PET-OMat-S (machine-learned potential) run on orthorhombic Sr2Mn4PbGe3 (Amm2, orthorhombic) finished: bulk modulus = 29 GPa
MACE-MPA-0 (machine-learned potential) run on tetragonal W2Mn3CoGa2 (I4mm, tetragonal) finished: bulk modulus = 155 GPa
PET-MAD-S 1.6 (machine-learned potential) run on Ca2CuZn3 (R-3m) finished: bulk modulus = 55 GPa
DFT-HSE06 run on tetragonal Rb2CdF2I2 (I4/mmm, tetragonal) finished: bulk modulus = 12 GPa
DFT-HSE06 run on trigonal TaNbSi3C5 (P3m1, trigonal) finished: bulk modulus = 215 GPa
PET-OMAD-S (machine-learned potential) run on orthorhombic W2Ru5Al (Amm2, orthorhombic) finished: bulk modulus = 282 GPa
BLYP run on hexagonal BaCdCu (P-6m2, hexagonal) finished: bulk modulus = 38 GPa
SevenNet-l3i5 (machine-learned potential) run on rhombohedral ScAgSSe (R3m, rhombohedral) finished: bulk modulus = 63 GPa
DFT-PBEsol run on tetragonal ordered Hf0.5Zr0.5VSi (I4mm, tetragonal) finished: bulk modulus = 169 GPa
DFT-r2SCAN run on rhombohedral Zr2AlB6 (R-3m, rhombohedral) finished: bulk modulus = 225 GPa
AM05 run on cubic CaSiF6 (Fm-3m, cubic) finished: bulk modulus = 65 GPa
PET-MAD-S 1.6 (machine-learned potential) run on triclinic ordered In1.5Ga1.5NPAs (P1, triclinic) finished: bulk modulus = 83 GPa
PET-MAD-S 1.6 (machine-learned potential) run on cubic ordered RbMg0.5Zn0.5F3 (Fm-3m, cubic) finished: bulk modulus = 76 GPa
PET-MAD-S 1.6 (machine-learned potential) run on Sc2Ge (P4/nmm) finished: bulk modulus = 74 GPa
DFT-PBEsol run on TiMoSiGe (Pmm2) finished: bulk modulus = 167 GPa
DFT-PBEsol run on HfZrZnIn (P4mm) finished: bulk modulus = 110 GPa
DFT-PBEsol run on tetragonal ordered CdSn0.5Si0.5As2 (I-42m, tetragonal) finished: bulk modulus = 60 GPa
PET-OMAD-S (machine-learned potential) run on trigonal TiNb2WN4 (P3m1, trigonal) finished: bulk modulus = 300 GPa
DFT-HSE06 run on WMoNiAl (F-43m) finished: bulk modulus = 226 GPa
PET-OMAD-S (machine-learned potential) run on rhombohedral Ca3Al2S6 (R3, rhombohedral) finished: bulk modulus = 25 GPa
DFT-PBEsol run on orthorhombic Rb2TlAsO4 (Imm2, orthorhombic) finished: bulk modulus = 27 GPa
MACE-MPA-0 (machine-learned potential) run on tetragonal IrPd3Cu4 (P4/mmm, tetragonal) finished: bulk modulus = 149 GPa
DFT-PBEsol run on tetragonal ordered Mg0.5Cd0.5SiAs2 (I-4, tetragonal) finished: bulk modulus = 65 GPa
DFT-r2SCAN run on ScCuSnS3 (P21/m) finished: bulk modulus = 49 GPa